Simulation summary

## Rb4PoS [No. 166]
r2SCAN+rVV10 shifted to the HSE06 gap results
static refractive index n(0): 1.90
high-frequency dielectric constant: 3.60
optical constant n at 589 nm: 2.05
zero-frequency electronic birefringence Δn(0): 0.013
birefringence Δn at 589 nm: 0.001
E_onset (direct absorption, α = 1/μm): 2.34 eV

## C7H13Cl2N3O2 [No. 4]
r2SCAN+rVV10 results
average atomic basin volume of carbon from Bader analysis: 8.2 Å3
average atomic basin volume of hydrogen from Bader analysis: 4.7 Å3
average atomic basin volume of oxygen from Bader analysis: 15.9 Å3
average atomic basin volume of nitrogen from Bader analysis: 13.4 Å3
average atomic basin volume of chlorine from Bader analysis: 33.9 Å3